Compound  Space group  Case  Theory  Remark  Defect relaxation volume [Å³]
Au  Fm-3m  Pt on Au's site next to a vacancy of Au, in the lowest form on its migration path  RPBE  a rival form or path lies close; the same calculation in PBEsol missed its lab check  -11.0